Simulation summary

1. TiMo3Se5Te3 [P1], Va_{Mo}^× (site 1 of 3), 24 atoms per supercell, pure elements as reference: LDA (remark: doubtful: it includes the strain energy of another functional's geometry) formation enthalpy 4.27 eV
2. V3SnGe5 [C2]: r²SCAN density of states N(E) averaged over approximately EF ± 0.4 eV 0.518 states/eV per atom, G_Hill 95.35 GPa, Hill-averaged Young's modulus 232.2 GPa, ΔE_mix vs. P6222 VGe2 and P6222 VSn2 44.58 meV/atom, ν_VRH 0.218, polycrystalline P-wave velocity 5.874 km/s
3. InGa5Te3Se3, 2D form: r²SCAN (remark: doubtful) E_vac − E_CBM 3.52 eV
4. WTiSiGe3 [C2], (100)-oriented surface, 10.5 Å thick layer: HSE06 density of states N(E) averaged over approximately EF ± 0.2 eV 0.356 states/eV per atom
5. InAu3Sn [Pmmn], (100) surface, 5.5 Å film: r²SCAN (remark: doubtful) density of states N(E) averaged over approximately EF ± 0.2 eV 0.431 states/eV per atom
6. ScAgH4Cr2O10 [P-1], vanadium at the Cr position, 1 out of 6: r²SCAN unit-cell edge length a 5.579 Å, cell parameter along the b axis 5.972 Å, unit cell dimension c 7.319 Å, ⟨d⟩ from the doped site to its 4 NNs 1.715 Å, ΔV_atom/V_atom -1.001 %
7. Zr5NbC6 [C2/m], Va_{C}^× (site 2 of 2), periodic cell with 36 atoms: HSE06 density of states N(E) averaged over approximately EF ± 0.4 eV 0.170 states/eV per atom
8. BaMnFeP2 [I-4m2]: r²SCAN+rVV10 net magnetic moment μ 1.09 Bohr magnetons per atom
9. CaFAt [P4/nmm]: PET-MAD-S 1.6+D3(BJ) (machine-learned potential) elastic stiffness constant C44 10.38 GPa, ν_VRH 0.203
10. SnSi3Ge4 [Pm], C_{Ge} (site 6 of 8), 1 out of 16: HSE06 (remark: doubtful: the k-points may have missed a band edge, or a crossing of bands) theoretical E_LUMO − E_HOMO 0.120 eV
11. Ba4PbSn3O12 [Im-3m], Li_{i}^×, periodic cell with 40 atoms: PBEsol density of states N(E) averaged over approximately EF ± 0.4 eV 0.053 states/eV per atom
12. ZrVSe4 [P2/m]: LDA density of states N(E) averaged over approximately EF ± 0.4 eV 0.608 states/eV per atom, degree of spin polarisation around EF 54.55 %, maximum local spin moment 1.022 Bohr magnetons
13. MoPt8 [I4/mmm], (100) surface, 8.3 Å film: SCAN+rVV10 theoretical band gap 0.00 eV
14. Nb11W [Immm], Va_{Nb}^× (site 5 of 5), 36-atom host supercell, Nb-rich regime: PET-OMat-S (machine-learned potential) formation enthalpy 2.96 eV
15. Hf5ZrC3N3 [Amm2], C_{N}^× (next to 5 Hf and 1 Zr), 24 atoms per supercell, pure elements as reference: optB88-vdW (remark: doubtful: it includes the strain energy of another functional's geometry) formation enthalpy 1.79 eV
16. Sb4Te3 [R-3m], S_{Te} (3-fold site), 3.7% S substitution: B3LYP (remark: doubtful) theoretical largest gap near EF 0.654 eV, theoretical E_LUMO − E_HOMO 0.654 eV
17. Mg2FeTaO6 [R3], Mn_{Fe}, 1 out of 4: r²SCAN (remark: not the ground state) unit-cell edge length a 5.150 Å, unit cell dimension c 13.88 Å, ⟨d⟩ from the doped site to its 3 NNs 1.957 Å, ΔV_atom/V_atom -0.091 %
18. Cu7BiO12 [Im-3], neutral O vacancy, 40-atom cell: r²SCAN average nearest-neighbor outward relaxation at the defect site 0.030 Å, largest displacement magnitude among host-lattice atoms 0.157 Å
19. BaSr5O6 [C2/m], (010) surface, 11.0 Å film: SG4 valence band maximum below the vacuum level 2.94 eV
20. In4Ag3AuAs8 [P-1]: PBEsol crystallographic density Dx 7.561 g/cm3, mean nearest-neighbour (NN) spacing 2.579 Å, unit-cell edge length a 6.315 Å, cell parameter along the b axis 7.997 Å, unit cell dimension c 8.465 Å, mean separation ⟨d⟩ between gold and its 6 closest neighbors 2.705 Å
21. VPtS4 [C2/m]: PBEsol+DMFT maximum dynamically screened moment of a d shell in the paramagnetic state 0.714 Bohr magnetons, largest equal-time local magnetic moment of any d shell 1.902 Bohr magnetons, quasiparticle mass enhancement factor m*/mb 1.617
22. KICl2 [C2/c]: HSE06 shortest interatomic distance d_min 2.553 Å
23. Ag2CuAl2 [R-3m], Cu_{i}^×, periodic cell with 35 atoms: LDA (remark: doubtful: the cells may differ in a second way, such as a distortion that only some of them made, so their differences needn't come from the stated change) density of states N(E) averaged over approximately EF ± 0.4 eV 0.272 states/eV per atom
24. VNbCSn [P-6m2], (11-20)-oriented surface, 6.3 Å thick layer: SevenNet-l3i5 (machine-learned potential) surface energy γ 1.78 J/m²